Calculated properties

bond-breaking step CH$_3$CH$_2$OH* → CH$_2$CH$_2$OH* + H* on fluorine-precovered rhodium (111), 9.9 F nm⁻², surface cell area 1.01 nm² by rev-vdW-DF2 (remark: not checked against measurements) => reaction energy (each species adsorbed separately) 0.53 eV
the reaction Ir(EtCp)(cod)* + O* → Ir(cod)* + cyclo[C(CH2CH3)(O)CHCHCHCH]* on Ir(211), cod: 1,5-cyclooctadiene by optB88-vdW//rev-vdW-DF2 (remark: this method puts whole depositions too far uphill; an adsorbate's ring lies on the surface, and has nearly left its metal) => reaction energy (each species adsorbed separately) -0.84 eV
AlH$_2$Br* → AlH$_2$* + Br* step on Al-terminated D0₂₃-ZrAl$_3$(110) by optB88-vdW//rev-vdW-DF2 (remark: this method puts whole depositions too far uphill) => reaction energy (each species adsorbed separately) 0.12 eV
CH$_3$N(CH$_3$)CH$_2$CH$_2$NCH(ads) → CH$_3$N(CH$_3$)CH$_2$CH$_2$N(ads) + CH(ads) on Ni$_2$Al$_3$(10$\bar{1}$1) with Al termination by r²SCAN+rVV10//rev-vdW-DF2 (remark: not checked against measurements) => reaction energy (each species adsorbed separately) -1.63 eV
Ge(111) with every top Ge atom bearing a single H, etch step (*Ge)SiBr3 + Br(g) → *Ge• + SiBr4(g) (Br• breaking the last Si-Ge back bond, from the Si side), 1.25 nm² surface cell by HSE06-D3(BJ)//r²SCAN+rVV10 (remark: not checked against measurements; without the halogen atom's spin-orbit coupling) => reaction energy (from the separated reactants to the separated products, at the best site found) -0.65 eV
HCHO* → HCO* + H* on the Al-terminated NiAl(100) surface by r²SCAN+rVV10//rev-vdW-DF2 (remark: not checked against measurements) => reaction energy (each species adsorbed separately) -0.28 eV
surface reaction Al(CH$_3$)$_2$ClI* → Al(CH$_3$)ClI* + CH$_3$* on η2 CuAl(001) (Al/Cu termination, b < c < a setting) by optB88-vdW//rev-vdW-DF2 (remark: this method puts whole depositions too far uphill) => reaction energy (each species adsorbed separately) -0.51 eV
reaction MoI* + H* → Mo* + HI* on Mo/Si-terminated tetragonal MoSi2(110) by r²SCAN+rVV10//rev-vdW-DF2 (remark: this method puts whole depositions too far uphill) => reaction energy (each species adsorbed separately) 1.94 eV